r2SCAN+rVV10 run on Sc3Au3Sb4 (I-43d) finished: density = 9.13 g/cm³, energy above competing phases = 42 meV/atom, cohesive energy = 4.21 eV/atom
r2SCAN run on LiBe2AlS4 (Pmn2_1) finished: density = 2.22 g/cm³, energy above competing phases = 46 meV/atom, cohesive energy = 4.38 eV/atom
r2SCAN run on Na2PdH4 (I4/mmm) finished: density = 2.89 g/cm³, energy above competing phases = -20 meV/atom, cohesive energy = 2.55 eV/atom
r2SCAN+U run on CuTi2O5 (C2/c) finished: density = 4.68 g/cm³, energy above competing phases = 57 meV/atom
r2SCAN run on Hf2Ti2V2O13 (Cmm2) finished: density = 5.32 g/cm³, energy above competing phases = 69 meV/atom, cohesive energy = 6.71 eV/atom
r2SCAN+rVV10 run on Mg4Te3I2 (I-4m2) finished: density = 3.78 g/cm³, energy above competing phases = 28 meV/atom, cohesive energy = 3.03 eV/atom
r2SCAN run on K4Ca4Mn8Sn3Sb5 (P4mm) finished: density = 4.38 g/cm³, energy above competing phases = 32 meV/atom, cohesive energy = 3.06 eV/atom, states at Fermi level = 0.40 per eV per atom
r2SCAN run on Sr4IrIn (C2/c) finished: density = 5.17 g/cm³, energy above competing phases = 40 meV/atom, cohesive energy = 3.10 eV/atom, states at Fermi level = 0.41 per eV per atom
r2SCAN run on Cu3Be2Zn (P4/mmm) finished: density = 7.21 g/cm³, cohesive energy = 3.57 eV/atom, states at Fermi level = 0.235 per eV per atom
PBEsol run on V5C4 (I4/m) finished: density = 5.83 g/cm³, energy above competing phases = 38 meV/atom, states at Fermi level = 0.64 per eV per atom
r2SCAN+rVV10 run on CaCu3Se3 (P6_3/mmc) finished: density = 5.62 g/cm³, energy above competing phases = 62 meV/atom, cohesive energy = 3.97 eV/atom, states at Fermi level = 0.39 per eV per atom
r2SCAN+rVV10 run on MgCd2P2 (P3m1) finished: density = 4.72 g/cm³, cohesive energy = 2.58 eV/atom
r2SCAN run on Nb2ReRu (Fm-3m) finished: density = 12.27 g/cm³, energy above competing phases = 39 meV/atom, cohesive energy = 6.97 eV/atom, states at Fermi level = 0.74 per eV per atom
r2SCAN+rVV10 run on KCuS (Cmcm) finished: density = 2.82 g/cm³, energy above competing phases = 12 meV/atom, cohesive energy = 3.56 eV/atom
r2SCAN+U run on VWO5 (P-1) finished: density = 6.77 g/cm³, energy above competing phases = 25 meV/atom
optB86b-vdW run on PbS (lead sulfide) (P4/ncc) finished: density = 7.46 g/cm³, energy above competing phases = 46 meV/atom; vs experiment: PbS (cubic, Fm-3m): density 7500 kg/m³ (299 K)
r2SCAN run on Pd2AuZn (P4/mmm) finished: density = 13.10 g/cm³, energy above competing phases = -18 meV/atom, cohesive energy = 3.68 eV/atom, states at Fermi level = 0.24 per eV per atom
r2SCAN run on KNaLiAs (Pmn21) finished: density = 2.24 g/cm³, energy above competing phases = 56 meV/atom, cohesive energy = 2.16 eV/atom
r2SCAN+rVV10 run on PoTe (P3_221) finished: density = 7.81 g/cm³, energy above competing phases = -13 meV/atom, cohesive energy = 2.50 eV/atom
HSE06 run on Rb4Zn9Sb14 (P23) finished: density = 5.33 g/cm³, energy above competing phases = 47 meV/atom
r2SCAN+rVV10 run on BeGa2S4 (I-4) finished: density = 3.47 g/cm³, energy above competing phases = -14 meV/atom, cohesive energy = 4.12 eV/atom
PBEsol run on Li2Ba3Zr(PO4)4 (P-3) finished: density = 4.03 g/cm³, energy above competing phases = 12 meV/atom
r2SCAN run on Mg5Ag2Sb4 (P-42m) finished: density = 4.71 g/cm³, energy above competing phases = 53 meV/atom, cohesive energy = 2.56 eV/atom
r2SCAN+rVV10 run on NaSbTeSe (R3m) finished: density = 5.19 g/cm³, energy above competing phases = 15 meV/atom, cohesive energy = 2.90 eV/atom